Computed values

formula; symmetry; case; method; remark; result
amorphous In-Ga-Zn oxide (In:Ga:Zn = 1:3:6); -; "Zn atom (bonded to 4 O; 3.76 Å from the defect) at an O vacancy holding one H (charge -1; as H on metal; the missing O was bonded to 1 In, 1 Ga and 2 Zn; nearest metals Zn at 1.5 Å, Ga at 1.7 Å, Zn at 2.0 Å, In at 2.6 Å and Ga at 3.5 Å)"; r²SCAN; "such values missed their lab check; a learned potential made the glass; metals trap two of the electrons, and in HSE06 such forms are almost never as stable as charge +1; the sign means little, as η is near 1"; "⁶⁷Zn NQCC (C_Q) -13.1 MHz; η_Q 0.99"
the aqueous cleavage of the Ge-O bond of Ge(OH)3-OSiH3 (a cluster model of SiGe's oxide) by F⁻; -; 2 further explicit waters, etchant at 1 mol/L, associative path; B3LYP-D4/C-PCM; this method missed its lab check; increase in Gibbs energy at 25 °C across the pair of points setting the barrier in ωB97M-V 50.6 kJ mol⁻¹
AsGa; -; gold interstitial defect, spin magnetic moments of 1 and 0 μB in charge states 0 and -1, respectively, metastable in charge state -1; r²SCAN; "one charge is never the lowest (negative U); such values missed their lab check"; "lattice relaxation energy in charge state 0, starting from the relaxed structure of charge state -1 0.30 eV; dimensionless Huang–Rhys coupling constant S for the defect relaxing in charge state 0 from its charge -1 geometry 32; effective vibrational energy ħΩ of the charge 0 state along the 0/-1 configuration coordinate 9 meV; lattice relaxation energy in charge state -1, starting from the relaxed structure of charge state 0 0.34 eV; dimensionless Huang–Rhys coupling constant S for the defect relaxing in charge state -1 from its charge 0 geometry 31; effective vibrational energy ħΩ of the charge -1 state along the 0/-1 configuration coordinate 11 meV"
oxidation of the Si-Si bond in the silicon cluster model Si(SiH3)2(OH)-SiH3 by H2O2 in aqueous solution; -; 1 further explicit water, etchant at 1 mol/L, an alternative to the lowest path found, one-step oxidation; LC-ωPBE-D3(BJ)/SMD//B3LYP-D4; this method missed its lab check; Δ‡G at 25 °C (greatest increase from the reactants or any preceding local minimum) 140.7 kJ mol⁻¹
vapor-phase conversion of SiH2I2 and SiCl(CH3)3 into SiH2ClI and SiI(CH3)3 by exchange of ligands; -; -; PW6B95-D3(BJ)//ωB97X-D3(BJ); not checked against measurements; enthalpy of reaction at 298 K 3.5 kJ mol⁻¹
Al(CH3)2ClI adsorbed on Al-terminated D023-ZrAl3(110); -; -; optB88-vdW//rev-vdW-DF2; the same calculation in rev-vdW-DF2 missed its lab check; reaction energy of formation from solid aluminum and the gases CH4, HCl, HI and H2 -3.08 eV
GaN; -; tungsten interstitial defect, charge +2, spin 1, about Cs symmetry, nucleus: Ga with 4 N at 1.89 to 2.05 Å and 1 Ga at 2.62 Å, 3.25 Å from the atom with the most spin, mean of 2 alike; PBEsol on HSE06 geometries; the isotropic part lacks core polarization; "gallium-69 contact hyperfine constant 40.2 MHz; dipolar hyperfine coupling T(⁶⁹Ga) (A∥ = A_iso + 2T) 1.69 MHz"
H-containing amorphous SiOCN (11 at.% H, simulated as Si40O40N18C10H14); -; reaction Si-C + HCl → Si-Cl + H-C of one molecule with one Si-C bond, one representative site, d(Si–C) = 1.88 Å, attacked Si bound to 2 O + 2 C, leaving C to 2 H + 2 Si, ∠Si–C–X = 106°, 107°, 120°; r2SCAN+rVV10; "this method missed its lab check on reaction energies; the glass is a bond-switching model"; product-state energy with the free molecule plus empty glass as the zero of energy (negative = more stable) -0.09 eV
Ir(111), with a quarter layer of O in fcc hollows (2×2); -; "surface Ir atom (bonded to 9 Ir, and to Cl of the adsorbate; 1.2 Å below the adsorbate-free surface's top heavy atom; one of 2 alike) beside intact adsorbed InCl3, coverage 0.98 per nm²"; PBEsol ΔSCF on r2SCAN+rVV10 geometries; "its lab check passed, but had no case like this; partly dissociated, with a bond stretched by over 18%"; "binding energy of the Ir 4f7/2 photoemission line (zero at the Fermi level, calibrated using one measured line) 60.50 eV; Ir 4f7/2 binding energy shift relative to the substrate peak -0.31 eV"
amorphous InGaZnO4 cooled from the melt at 3 K/ps; -; "Ga atom (bonded to 5 O; to 4 O without the defect; 3.65 Å from the defect) at an O vacancy with one H 3.7 Å away (charge -1; as H on metal; the missing O was bonded to 1 In, 1 Ga and 2 Zn; the metals nearest to the vacant site are Ga at 1.2 Å, Ga at 1.7 Å, Ga at 2.8 Å, Zn at 3.0 Å and In at 3.3 Å)"; HSE06 on r2SCAN geometries; "such values missed their lab check; a learned potential made the glass; it may ionize in a larger cell; metals trap two of the electrons, and in HSE06 such forms are almost never as stable as charge +1"; nuclear quadrupole coupling constant C_Q of ⁷¹Ga 18.6 MHz
amorphous In-Zn oxide (In:Zn = 1:2); -; "O atom (bonded to 2 In and 2 Zn; 3.88 Å from the defect) at an O vacancy holding one H (charge -1; as H on metal; the missing O was bonded to 2 In and 2 Zn; nearest metals Zn at 1.9 Å, In at 2.1 Å, In at 2.3 Å, Zn at 2.7 Å and Zn at 3.2 Å)"; LAK on r2SCAN geometries; "such values missed their lab check; a learned potential made the glass; it may ionize in a larger cell; metals trap two of the electrons, and in HSE06 such forms are almost never as stable as charge +1"; ¹⁷O QCC (C_Q) 1.40 MHz
beta-Ga2O3; -; strontium-on-gallium substitution, charge +2, spin 3/2, on the Ga site with 6 O at a mean 2.00 Å, about Cs symmetry, nucleus: Ga with 4 O at 1.81 to 1.88 Å, 1.88 Å from the atom with the most spin, mean of 2 alike; HSE06; "a lower, rearranged state exists; a state with opposed spins is lower; the ground state is unsure; the isotropic part lacks core polarization"; "smallest-magnitude principal value of the ⁶⁹Ga hyperfine tensor -19.0 MHz; intermediate-magnitude principal value of the ⁶⁹Ga hyperfine tensor -20.2 MHz; largest-magnitude principal value of the ⁶⁹Ga hyperfine tensor -20.8 MHz"
amorphous mixed oxide of indium, gallium and zinc in the atomic proportions 1:1:4; -; "O atom (bonded to 1 In, 1 Ga and 1 Zn; 2.89 Å from the defect) at an O vacancy (charge 0; the missing O was bonded to 1 In and 3 Zn; nearest metals Zn at 1.5 Å, Zn at 1.6 Å, Zn at 1.6 Å, In at 2.4 Å and Zn at 3.6 Å)"; r²SCAN; "not checked against measurements; a learned potential made the glass; with the core hole its sign may differ"; "O 1s XPS binding energy shift (initial-state approximation) referenced to the mean of all O sites in the defect-free film -0.40 eV; initial-state contribution to the O 1s binding energy shift, referenced to the same atom with no defect present 0.06 eV"
a-SiO_x with x = 1.75 (simulation cell: Si40O70); -; reaction Si-Si + HBr → Si-Br + H-Si of one molecule with one Si-Si bond, at one 2.35 Å bond picked as typical, with the attacked Si bonded to 3 O and 1 Si, and the leaving Si to 3 O and 1 Si at angles of 106°, 109° and 117° to the bond, before the molecule comes; r2SCAN+rVV10; the glass is a bond-switching model; "Bader charge on Si at the site of attack 2.56 e; atoms-in-molecules (AIM) net charge of the leaving silicon 2.49 e"
Se-doped 2H-WS2 (P63/mmc) with 2.08% of S sites substituted (7.7×10²⁰ cm⁻³); -; layered bulk, neutral dopants in a periodic supercell, undoped r2SCAN+rVV10 lattice parameters, without SOC; TASK on r2SCAN+rVV10 geometries; not checked against measurements; free-carrier-to-dopant ratio n_free/N_dop (carriers in host bands) 0.00
bixbyite In2O3; Ia-3; Sc on In's site, C2-symmetric In site, charge +2, no free-carrier scattering, 1e20 defects/cm³; r2SCAN + T-matrix and Boltzmann transport; "this method missed its lab check on dopants that give free carriers; the defect's scattering is probably a little low"; "drop in κ_lat at T = 300 K 13 %; increase in thermal resistivity at 300 K 11 m K/kW"
MoP; P-6m2; bismuth-on-phosphorus substitution; PBEsol on r2SCAN geometries; not checked against measurements; dissolution energy of Bi with elemental bulk Bi and P as reference states 4.65 eV
the reaction Al(CH3)2* → Al(CH3)* + CH3* on Al/Co-terminated CoAl(110) precovered with 14.3 Al per nm²; -; 0.91 nm² cell; rev-vdW-DF2; "this method puts whole depositions too far uphill; an adsorbed state may be short-lived"; reaction energy E_rxn, non-interacting separate adsorbates -1.01 eV
uncovered (111) face of copper; -; "C atom (in CH3; bonded to 3 H, and to Cu of the surface) of the adsorbed product of the step AlMe* → Al* + Me* (earlier: AlMe3 monomer dissociates at its bond to Me, then the fragment gives Me to the face), at a coverage of 1.14/nm²"; RPBE ΔSCF on r2SCAN+rVV10 geometries; "its lab check passed, but had no case like this; the product may have lower forms"; binding energy of the C 1s photoemission line (zero at the Fermi level, calibrated using one measured line) 282.67 eV
GaP; F-43m; silicon replacing phosphorus at the gallium core of the Lomer edge dislocation, Burgers vector 1/2⟨110⟩, line along ⟨110⟩, glide plane (001), core structure: 5/7 ring, one defect per 15.4 Å of line; r²SCAN; "this method missed its lab check in Si; includes the potential of a charged line, which depends on the cell; the crystal between the cell's cores is strongly sheared"; segregation energy to the dislocation for charge state -1, sign chosen so that positive means attraction 0.52 eV
added oxygen atom in amorphous Mo36Si18N46; -; one cell, deepest site, nearby atoms: Si 1.62 Å, Si 1.64 Å, N 2.56 Å, ZPE omitted; r²SCAN; "not checked against measurements; a most stable site has a host atom moved to another place, and a lower one may have been missed; a learned potential made the glass"; solution energy E_sol at the lowest-energy site (per atom, referenced to triplet O2 gas) -3.60 eV
reaction Ni(tmeda)Cl2* → Ni(CH3N(CH2)CH2CH2N(CH3)CH3)Cl2* + H* on Al/Ni-terminated NiAl(110) precovered with 21.9 Ni per nm²; -; 1.64 nm² cell, tmeda: tetramethylethylenediamine; harmonic transition-state theory on optB88-vdW//rev-vdW-DF2; "the same calculation in rev-vdW-DF2 missed its lab check on clean surfaces' barriers; the program warned about an electronic state; an adsorbed state may be short-lived; may be too fast, as any rise to the separated fragments isn't counted"; "log10 of the forward rate coefficient in s⁻¹ at 200 °C 5.5; log10 of the forward rate coefficient in s⁻¹ at 300 °C 6.7; log10 of the forward rate coefficient in s⁻¹ at 400 °C 7.6"
α-quartz SiO2(0001) slab carrying 9.7 geminal silanols per nm², onto which 2.8 HCl per nm² were placed; -; one impact of a neutral 25 eV Ar atom, θ_i = 0°, aimed at a spot 0.1 Å from the highest-lying Si atom, trajectory line 1.83 Å from H lying 1.2 Å above the top and 1.46 Å from H lying 0.7 Å above the top, T = 0 K, depth counted down from the host's highest atom, negative above it; r2SCAN molecular dynamics; one trajectory, not a mean; "projectile depth d(t = 38.7 fs) -1.02 angstrom; projectile depth d(t = 48.8 fs) -0.40 angstrom; projectile depth d(t = 72.2 fs) -0.25 angstrom; projectile depth d(t = 123.5 fs) -0.94 angstrom; projectile depth d(t = 199.5 fs) -2.16 angstrom; projectile depth d(t = 250.7 fs) -3.03 angstrom"
reactant complex for gas-phase oxidative addition of HBr to RhCl(PF3) to give RhHBrCl(PF3); -; on the triplet surface; ωB97X-D3(BJ); -; "entropy change from the isolated reactants at 298 K and 1 bar -119.7 J/(mol K); total Hirshfeld charge of the reactant 1 fragment -0.10 e; fragment spin population of reactant 1 1.91"